DFT results

With SCAN+rVV10, we obtain for Ba2Mg6SiGe2 (Amm2) (remark: doubtful: it includes the strain energy of another functional's geometry) a mixing enthalpy with respect to P-62m Ba2Mg6Ge3 and P-62m Ba2Mg6Si3 of -0.056 meV atom⁻¹.